Simulation summary

- Ni2In-type rubidium sulphide [P63/mmc]: DFT (PBEsol) (remark: doubtful) unit-cell parameter c 7.337 Å